Calculated properties

Pt3Al (Pm-3m), -3.6% biaxial strain in the (001) plane, other dimensions held / PET-OMAD-S (machine-learned potential) (remark: without LO-TO splitting) / highest zone-center phonon 271 cm⁻¹
Sn2CN4 (Aea2) / MGGAC / calculated smallest direct gap 2.616 eV